* β-Si3N4(0001) with 6.0 NH2 and 6.0 NH per nm², band of the symmetric N-H stretch of weakly hydrogen-bonded NH2 bonded to Si (3 modes per cell) at the reacting site before the step N-H* + Ru(EtCp)(dmpd) → N-Ru(EtCp)* + Hdmpd (dmpd = 2,4-dimethylpentadienyl), 1.5 nm² cell: r2SCAN+rVV10 (remark: such values missed their lab check in r2SCAN+rVV10; rough for a hydrogen-bonded group) anharmonic wavenumber estimated from a Morse potential 3339 cm-1
* dissociation of adsorbed N2H4 into adsorbed NH2NH and H on Rh(111) with 1.3 preadsorbed Cp ligands per nm², 1.57 nm² of surface per periodic cell: r2SCAN+rVV10//rev-vdW-DF2 (remark: the same calculation in rev-vdW-DF2 missed its lab check on clean surfaces' barriers; any barrier to entering the layer is left out; the slab's lower magnetic state isn't used) ETS − E(gas-phase reactant) -0.71 eV
* zinc-blende GaAs (F-43m), N on As's site next to O on As's site, charge 0, spin 1/2, about Cs symmetry, nucleus: As with 4 Ga at 2.45 to 2.46 Å, 6.28 Å from the atom with the most spin, mean of 2 alike: DD-PBE0 on HSE06 geometries (remark: this charge is never the stable one; the isotropic part lacks core polarization) ⁷⁵As isotropic hyperfine coupling constant a_iso 38.2 MHz, b(⁷⁵As) (anisotropic hf term, A∥ = a + 2b) 5.25 MHz
* bare (110)-oriented tantalum surface, surface Ta atom (bonded to H and 10 Ta, and to C and Ga of the adsorbate; 0.3 Å above the adsorbate-free surface's top heavy atom) beside the adsorbed product of the step GaMe3 → GaMe2* + Me*, at a coverage of 0.81/nm²: RPBE ΔSCF on r2SCAN+rVV10 geometries (remark: its lab check passed, but had no case like this; the product may have lower forms) Ta 4f7/2 core-level binding energy (CLBE, Fermi-level reference, aligned to one measured peak) 22.25 eV, Ta 4f7/2 chemical shift referenced to the substrate's own Ta 4f7/2 line 0.68 eV
* Ga2O3 in the amorphous phase, Ga atom (bonded to 4 O; 3.85 Å from the defect) at interstitial H (charge -1; as a hydroxyl; nearest metals Ga at 2.4 Å, Ga at 2.4 Å, Ga at 2.6 Å, Ga at 2.6 Å and Ga at 2.6 Å): DFT (r2SCAN) (remark: such values missed their lab check; a learned potential made the glass; metals trap two of the electrons; includes a lasting rearrangement of the glass) ⁷¹Ga quadrupole coupling C_Q (eQV_zz/h) -19.1 MHz, EFG tensor asymmetry 0.64
* rearranged amorphous Al2O3 with F, one impact of a neutral 25 eV H atom, incident along the surface normal, aim point 0.1 Å from the topmost Al, trajectory 0.84 Å from F (1.3 Å above the top) and 0.10 Å from a top Al, T = 0 K: r2SCAN molecular dynamics (remark: one trajectory, not a mean; a learned potential made the glass) highest recoil energy among the slab's fluorine atoms 1.10 eV
* chromium adatom on aluminum (100): r2SCAN+rVV10 (remark: this method missed its lab check on metal adatoms) adatom binding energy relative to the free atom (negative = bound) -2.539 eV
* an As vacancy with added F near the interface of Al2O3 on cation-terminated In0.5Ga0.5As(001), 4.9 Å into the In0.5Ga0.5As from interface 1, the upper cation-terminated (001) face of In0.5Ga0.5As against Al2O3: hybrid DFT (HSE06) (remark: one site in one model; includes a wider rearrangement of the stack; this method missed its lab check) Et − Ev (+2/0), In0.5Ga0.5As 0.42 eV
* clean AlN(10-10) surface, ordered monolayer of the carboxylic acid C7HF5O2 (R-COOH → RCOO* + H*, R = pentafluorophenyl, H* on a surface anion), surface density 2.59 molecules per nm², 2 in each cell: optB88-vdW on rev-vdW-DF2 geometries (remark: not checked against measurements) ΔE_rxn per molecule (vs uncoated surface + gas, negative if favourable) -5.11 eV
* 4H-silicon carbide, carbon–sulfur complex (C_i–S_C), at a hexagonal (h) C lattice site, total spin moment 1 μB in the +1 charge state and 0 μB in the 0 charge state, a metastable rather than ground state in the 0 charge state: HISS total mass-weighted distortion ΔQ (+1/0) 1.89 amu^½ Å, maximum ionic displacement between the +1 and 0 charge states 0.26 Å
* monoclinic zirconia (P2_1/c, #14), vacancy–scandium complex (VO–ScZr), defect charge -1, O site with CN = 4, host d(O–Zr) = 2.15–2.27 Å: DFT (r2SCAN) (remark: such values missed their lab check, which had only other elements) ΔEB(Zr 3d) relative to the perfect crystal (initial state, mean of 2 atoms 2.7 Å from the defect centre) -0.65 eV, Zr 3d initial-state CLS (binding-energy scale, perfect-crystal reference) of one atom at a distance of 3.1 Å from the defect centre -0.43 eV, Zr 3d initial-state CLS (binding-energy scale, perfect-crystal reference) of one atom at a distance of 3.4 Å from the defect centre -0.25 eV
* amorphous Ga-Zn oxide (Ga:Zn = 1:2), Ga atom (bonded to 4 O at 1.81 to 1.89 Å) (the higher in coupling of 2 such), defect-free, quenched sample 4: r2SCAN with semicore states (remark: such values missed their lab check; a learned potential made the glass) ⁷¹Ga quadrupole coupling C_Q (eQV_zz/h) 16.1 MHz
* interstitial H in amorphous InGaZnO4 of low density (5.24 g/cm³), 168-atom sample no. 8: HSE06 + transition-state theory with r2SCAN prefactors (remark: a learned potential made the glass; the activation energy is too high, to judge by measurements) Ea from an Arrhenius fit of the defect diffusivity over 100–400 °C, charge state +1 1.24 eV, log10 D0 (cm²/s), q = +1, 100–400 °C -2.6
* diffusion of the pair of substitutional B and a vacancy on Si sites along the coincidence interface of tetragonal MoSi2(110) with Ti-terminated TiN(111), 4:9 surface unit cells, twist angle 0.1°, in-plane strain in TiN of 0.9% and 0.6%: DFT (r2SCAN) (remark: this method missed its lab check; an idealized interface) segregation energy relative to the same defect in bulk MoSi2 (negative = favourable) -1.76 eV
* layered hexagonal (held flat) GaN with Sb on 16.7% of the cation sites, stress-free, one quasi-random Ga40Sb8N48 cell: DFT (r2SCAN) (remark: not checked against measurements) a 3.279 Å, c-axis lattice constant 5.506 Å
* WOF4 + GeH4 → WH(O)F3 + GeH3F TS (ligand exchange, gas phase), reaction path with spin multiplicity 1: ωB97X-D3(BJ) Ge···F separation in the nascent bond 2.04 Å, Mayer's bond order for the nascent germanium-fluorine bond 0.39
* trimolybdenum silicide (Pm-3n, #223), migration of the ruthenium interstitial: DFT (r2SCAN) (remark: not checked against measurements) migration energy for three-dimensional diffusion 1.52 eV, formation energy of the highest transition state for Ru migration, referenced to bulk Ru 7.54 eV
* hydroxylated anatase TiO2(001) at a terminal OH coverage of 4.7 nm⁻², C atom (in C12H21O2Ti; bonded to 3 C and Ti; one of 5 alike) of the adsorbed product of the step O-H* + Ti(C5Me5)(OMe)3 → O-Ti(C5Me5)(OMe)2* + MeOH, at a coverage of 0.78/nm²: PBEsol ΔSCF on r2SCAN+rVV10 geometries (remark: its lab check passed, but had no case like this; the real surface's full reconstruction is left out; the product may have lower forms) C 1s core-level binding energy (CLBE, from the surface's pre-adsorption vacuum level, aligned to one measured peak) 289.86 eV
* Si(100)-(2×1):F with one F on each dimer atom, etch step (*Si)SiF3 + Cl(g) → *Si• + SiClF3(g) (Cl• breaking the last Si-Si back bond; once the site has reacted with 2 F2), simulation cell with a 1.18 nm² cross-section parallel to the surface: HSE06-D3(BJ)//r2SCAN+rVV10 with a ωB97M-V cluster correction (remark: not checked against measurements; without the halogen atom's spin-orbit coupling) adsorption energy of the unreacted molecule (negative = exothermic) -0.13 eV, reaction energy from the separated reactants to the separated products -2.38 eV
* 1,3-cyclohexadiene adsorbed on Ir(111) precovered with 2.9 PF3 per nm², 1.03 nm² cell, chd: 1,3-cyclohexadiene: rev-vdW-DF2 Bader net charge Q_ads -0.03 e, work-function difference between the surface with and without the adsorbate -0.65 eV, maximum harmonic vibrational wavenumber of the adsorbate 3066 cm-1
* Co diffusion along the coherent interface of Cu(111) with two sheets of h-BN, 1:1 surface unit cells, twist angle 0°, in-plane strain in BN of 0.7% and 0.7%: rev-vdW-DF2 (remark: the same calculation in r2SCAN missed its lab check; an idealized interface) substitutional cobalt energy relative to the most stable cobalt state there 0.00 eV, energy of the Co–vacancy complex on Cu sites above the most stable Co configuration there 0.84 eV, energy of interstitial or interstitialcy Co above the most favourable Co configuration there 1.10 eV
* solid Zr2(C7H17N2O)2(OiPr)6 (C7H17N2O has SMILES CN(C)CC([O-])CN(C)C), disordered molecular crystal modeled as ordered, space group C2/c, 4 formula units in the primitive cell: rev-vdW-DF2 density 1.310 g/cm^3, unique-axis lattice constant 12.311 Å
* gaseous LaEt2(NH2), name: amidodiethyllanthanum: binary-encounter-Bethe (BEB) theory on Hartree-Fock orbitals with an ωB97M-V threshold (remark: not checked against measurements) total ionisation cross section σ_ion for 50 eV electrons 19.4 Å², total ionisation cross section σ_ion for 70 eV electrons 20.3 Å², total ionisation cross section σ_ion for 100 eV electrons 19.5 Å², total ionisation cross section σ_ion for 200 eV electrons 15.2 Å², total ionisation cross section σ_ion for 500 eV electrons 8.78 Å², total ionisation cross section σ_ion for 1000 eV electrons 5.28 Å²
* TaN(110)/Pca2_1-Hf0.5Zr0.5O2(001)/TaN(110) heterostructure under short-circuit boundary conditions, film thickness 8 cation planes, ordered cation arrangement, misfit strain taken up by rock-salt TaN, sharp interfaces, no domain walls, P measured from cubic fluorite: RPBE on r2SCAN+rVV10 geometries (remark: not checked against measurements) out-of-plane E-field in the film (negative if depolarizing) -4.1 MV/cm